Computed values

When the reactant complex of the gas-phase protolysis Ru(acac)3 + HCl → Ru(acac)2Cl + Hacac (doublet; Hacac: acetylacetone (enol), acac: acetylacetonate) is calculated with ωB97M-V//ωB97X-D3(BJ) (remark: not checked against measurements), the enthalpy change from the free reactants at 298 K is -34.5 kJ/mol.
When an O atom (neighbours In at 2.09 Å (which has 6 O), In at 2.10 Å (5 O), In at 2.22 Å (5 O); 2.62 Å from the defect) at an O vacancy holding one H (charge -1; as H on metal; the missing O was bonded to 3 In and 1 Zn; nearest metals In at 2.0 Å, In at 2.0 Å, Zn at 2.3 Å, In at 2.7 Å and Zn at 3.2 Å) in amorphous multicomponent oxide with In, Ga and Zn cations in a mole ratio of 4:2:3 is calculated with LAK ΔSCF on r2SCAN geometries (remark: not checked against measurements; a learned potential made the glass; it may ionize in a larger cell; metals trap two of the electrons, and in HSE06 such forms are almost never as stable as charge +1; without the cell's charged background, about 0.2 eV higher per unit of positive charge), the E$_{B}$(O 1s) − ⟨E$_{B}$(O 1s, defect-free film)⟩ is -1.27 eV.
We ran RPBE//r2SCAN+rVV10 on the reaction AsH3(g) + CH3* → AsH2* + CH4(g) (exchange with a surface group; the molecule's H atom bonds to the surface group's C atom, and the rest of the molecule stays on the surface) at a surface In atom at the trench's edge on otherwise clean InAs(001)-β2(2×4) surface (with an H-terminated As neighbour, 2.96 nm² supercell) (remark: not checked against measurements) and found that its reactant adsorption energy (negative if bound) is 0.03 eV, its overall reaction energy, from separated reactants to separated products is -0.62 eV, its best-site reaction energy including product desorption, from separated reactants to separated products (best of the sites found) is -1.03 eV, its pre-desorption reaction energy, from separated reactants to adsorbed products is -0.47 eV and its E$_{des}$ (product) is -0.14 eV.
When the decomposition of adsorbed CNH$_{2}$ into adsorbed NH$_{2}$ and adsorbed C on Al/Cu-terminated θ-CuAl$_{2}$(101) is calculated with harmonic transition-state theory on rev-vdW-DF2 (remark: this method missed its lab check on barriers), the log10 of the rate constant of the forward reaction in s⁻¹ at 200 °C is 6.1, the log10 of the rate constant of the forward reaction in s⁻¹ at 300 °C is 7.5 and the log10 of the rate constant of the forward reaction in s⁻¹ at 400 °C is 8.5.
When a Si atom (bonded to 4 O at 1.57 to 1.73 Å; 2.2 Å from the defect's centre; 1.5 Å into the amorphous SiO2 from the interface) at an O vacancy (charge +2; 3.1 Å into the amorphous SiO2 from the interface) in a stack of amorphous ZrO$_{2}$ film on amorphous SiO$_{2}$ is calculated with PBEsol ΔSCF on HSE06 geometries (remark: atoms' shifts narrowly missed their lab check; one small model of the interface; the frozen core made Si's shifts 12% too large in test molecules; not converged with the cell's size), the Si 2p core-level shift relative to the same atom in the defect-free structure is 0.24 eV and the Si 2p chemical shift due to initial-state effects, relative to the same atom in the defect-free system is 0.26 eV.
When an ordered monolayer of the aminosilane C12H29NSi (O-H* + R-SiMe2(NMe2) → O-SiMe2R* + HNMe2, R = octyl) on α-quartz SiO2(10-10) with 7.6 vicinal silanols per nm² (2.55 molecules per nm², 2 per cell) is calculated with rev-vdW-DF2 (remark: this kind of calculation missed its lab check; such changes were mostly too negative), the coating-induced work function change Δφ from the vacuum level shift under flat-band conditions is -1.09 eV.
We ran HSE06 ΔSCF on r2SCAN+rVV10 geometries on a C atom (bonded to 2 H, and to O and Hf of the surface) of intact adsorbed CH2 on OH-terminated m-HfO$_{2}$(-111) (terminal OH: 2.3 nm⁻², bridging OH: 2.3 nm⁻²) (adsorption density 0.76 nm⁻²) (remark: not checked against measurements; at best metastable, as a reacted form is lower; a bond of the surface opens) and found that its carbon 1s core-electron binding energy shift (ΔCEBE) from C bonded to 4 H in gaseous CH$_{4}$ is -1.50 eV.
We ran r²SCAN on a Zn atom (bonded to 4 O; 3.58 Å from the defect) at an O vacancy (charge +2; the missing O was bonded to 3 Ga; nearest metals Ga at 2.5 Å, Ga at 3.3 Å, Zn at 3.3 Å, Zn at 3.4 Å and Ga at 3.5 Å) in gallium zinc oxide (amorphous, 2 Ga per 1 Zn) (remark: such values missed their lab check; a learned potential made the glass; includes a lasting rearrangement of the glass) and found that its ⁶⁷Zn quadrupolar coupling constant C_Q is -21.7 MHz and its asymmetry η$_{Q}$ of the quadrupole coupling tensor is 0.70.
We ran r²SCAN on the Cu Σ5 (310)[001] symmetric tilt grain boundary (fcc) (uniaxial tension normal to the boundary at 0 K, in-plane lattice fixed, 40-site bicrystal, narrowest width 3.6 Å, boundary spacing 12 Å, 520 eV plane-wave cutoff, strain relative to the clean bicrystal's length) (remark: not fully relaxed) and found that its largest void radius at 24% strain (measured to the nearest nucleus) is 3.0 angstrom and its maximum lateral displacement between neighbouring atoms at 24% strain is 2.2 angstrom.
When cyclo[CH$_{2}$CH$_{2}$CH$_{2}$CH$_{2}$CH]* ⟶ cyclo[CH$_{2}$CH$_{2}$CH$_{2}$CHCH]* + H* on NiAl(100) with Al termination is calculated with harmonic transition-state theory on RPBE//rev-vdW-DF2, the log10 of the rate constant of the forward reaction in s⁻¹ at 200 °C is 3.6, the log10 of the rate constant of the forward reaction in s⁻¹ at 300 °C is 5.3, the log10 of the rate constant of the forward reaction in s⁻¹ at 400 °C is 6.5 and the log10 of the reverse rate constant in s⁻¹ at 300 °C, per site at unit coverages is 2.3.
We ran r2SCAN+rVV10//rev-vdW-DF2 on CH$_{3}$OH(ads) → CH$_{2}$OH(ads) + H(ads) on Rh(211) at a CO precoverage of 9.4 nm⁻² (A = 1.07 nm²) (remark: the same calculation in rev-vdW-DF2 missed its lab check on clean surfaces' barriers; the barrier may be far too high, as the path may not begin at the reactant's lowest pose; any barrier to entering the layer is left out; the slab's lower magnetic state isn't used) and found that its transition-state energy referenced to the vapour-phase reactant is 0.04 eV.
When a short-circuited Ru(0001)/Hf$_{0.5}$Zr$_{0.5}$O$_{2}$(111)/Ru(0001) capacitor with a polar Pca2_1 film (6 cation planes thick, ordered alloy, hcp Ru strained to fit the film, abrupt single-domain model, polarization counted from cubic fluorite, with Mo in place of all the outermost cations and 1 O added for each outermost cation at its top interface, polarized toward the top interface, planes counted from the interface that the polarization points away from) is calculated with r2SCAN+rVV10 (remark: not checked against measurements; the film became distorted at an interface), the cation–anion polar displacement along the film normal in cation plane 1 is 0.18 angstrom, the cation–anion polar displacement along the film normal in cation plane 2 is 0.21 angstrom, the cation–anion polar displacement along the film normal in cation plane 3 is 0.20 angstrom, the cation–anion polar displacement along the film normal in cation plane 4 is 0.21 angstrom, the cation–anion polar displacement along the film normal in cation plane 5 is 0.24 angstrom and the cation–anion polar displacement along the film normal in cation plane 6 is 0.22 angstrom.
When gaseous NbCl5(SMe2)⁺ (doublet, in loosely held pieces, cation of: pentachloro(dimethyl sulfide)niobium) is calculated with ωB97X-D3(BJ) (remark: DFT may falsely share the charge between the ion's pieces), the shortest niobium–chlorine distance is 2.222 angstrom and the Nb–S interatomic distance is 4.026 angstrom.
We ran r2SCAN+rVV10 on a surface Pt atom (bonded to 9 Pt, and to C of the adsorbate; 0.2 Å above the adsorbate-free surface's top heavy atom) beside the adsorbed product of the step InMe3 → InMe2* + Me* on clean Pt(111) (adsorption density 0.94 nm⁻²) (remark: the program warned about the relaxation's electronic state; the product may have lower forms) and found that its minimum Pt–Pt bond length is 2.77 angstrom, its maximum Pt–Pt bond length is 2.93 angstrom and its platinum–carbon bond distance to the adsorbate is 2.05 angstrom.
When an ordered monolayer of C6H6O (R-OH → RO* + ½ H2, R = phenyl) on clean Al(111) (2-molecule cell, 4.84 molecules/nm²) is calculated with rev-vdW-DF2 (remark: not checked against measurements), the WF of the uncoated surface is 4.24 eV.
We ran rev-vdW-DF2 on Si$_{2}$Cl$_{6}$* → SiCl$_{2}$SiCl$_{3}$* + Cl* on Ni-precovered, Si-terminated NiSi$_{2}$(111) (15.6 Ni/nm²) (A = 1.15 nm²) (remark: this method missed its lab check on clean surfaces' barriers; the saddle is mainly another motion than the bond's breaking) and found that its transition-state energy relative to the adsorbed reactant is 0.12 eV and its transition-state energy referenced to the vapour-phase reactant is -0.90 eV.